Within transition-state theory on rev-vdW-DF2//r²SCAN+rVV10 (no better than guessing on published processes), the initial uptake of HfCl4 after the inhibitor ethanol (100 Pa; a full layer wherever it stays) on Cu(111) (bare) versus the hydroxylated monoclinic ZrO$_2$($\bar{1}$11) surface (4.5 bridging OH groups per nm²) (precursor pressure of 10 Pa) (remark: this method missed its lab check on sticking probabilities; first steps on ideal surfaces, not a film's selectivity; the limits are for a further step that takes 1 s or no time; this approach missed its lab check on selectivity; uptake on ZrO2 is rough) is found to have a lower estimate of log10 of the relative uptake rate, Cu(111) vs. ZrO$_2$, at T = 150 °C of -5.8, a lower estimate of log10 of the relative uptake rate, Cu(111) vs. ZrO$_2$, at T = 250 °C of -6.9, a lower estimate of log10 of the relative uptake rate, Cu(111) vs. ZrO$_2$, at T = 350 °C of -7.7, an upper limit of the log10 uptake-rate ratio Cu(111)/ZrO$_2$ at 150 °C of 3.0, an upper limit of the log10 uptake-rate ratio Cu(111)/ZrO$_2$ at 250 °C of 3.3 and an upper limit of the log10 uptake-rate ratio Cu(111)/ZrO$_2$ at 350 °C of 3.3.